Computed values

Crystal  Space group  Method  Calculated least direct gap [eV]
Ti(SO₄)(OH)₂  P2₁/c  HSE  4.76